DFT results

Crystal & Symmetry & Case & Functional & Remark & ⁶⁷Zn A-tensor principal value closest to zero [MHz] & ⁶⁷Zn HFC tensor eigenvalue of intermediate magnitude [MHz] & Principal component of A(⁶⁷Zn) with the largest absolute value [MHz] \\
\hline
wurtzite ZnO & P6_3mc, No. 186 & carbon incorporated on the oxygen sublattice (CO), charge 0, spin 1, about C1 symmetry, nucleus: Zn with 3 O at 1.96 to 2.00 Å and 1 C at 2.01 Å, 2.01 Å from the atom with the most spin & HSE06 & the isotropic part lacks core polarization & 13.8 & 14.9 & 28.6 \\